Task: estimate the HSE06 result for tetragonal CuRh$_5$ in P4/mmm, no. 123 (under an applied pressure of 4 GPa) (remark: without LO-TO splitting).
Answer: highest Γ-point phonon frequency 264 cm^-1

Task: estimate the revPBE0 result for CsRb₂KH₄ in Cmmm (remark: without LO-TO splitting).
Answer: highest Γ-point phonon frequency 716 cm^-1

Task: estimate the PBEsol result for cubic GaTi$_3$ in Pm$\bar{3}$m, no. 221 (remark: doubtful).
Answer: mean carrier speed at the Fermi energy 2.068 10⁵ m/s

Q: What does r2SCAN give for orthorhombic Br$_3$ClGeK$_2$ in Immm, no. 71?
A: The lowest optical phonon frequency at Γ (imaginary shown as negative) is -104.8 cm^-1.

Task: estimate the HSE06 result for PdAuAgIn in P42/mmc.
Answer: heat of formation -0.34 eV per atom

Q: What does r2SCAN give for orthorhombic AlCsSSe in Ama2, no. 40 (uniaxial [001] strain of +1%, laterally clamped)?
A: The E$_{strained}$ − E$_{unstrained}$ is 0.175 meV per atom and the uniaxial tensile stress (negative in compression) is 0.153 GPa.

Task: estimate the PBEsol0 result for KBrCl2 in R-3m (+3% shear strain between [1-100] and [0001]).
Answer: calculated E$_g$ (direct) 4.843 eV, E$_{strained}$ − E$_{unstrained}$ 0.043 meV per atom and shear stress 0.012 GPa

Task: estimate the LDA result for rhombohedral Ba$_2$CaSi$_6$ in R$\bar{3}$, no. 148.
Answer: cell volume per atom 22.9 Å3/atom